r2SCAN+rVV10 predicts that amorphous Se-Sb (31 at.% Sb, balance Se) has a mean Born effective charge (BEC) on antimony atoms of 2.90 e and a mean Born effective charge (BEC) on selenium atoms of -1.30 e.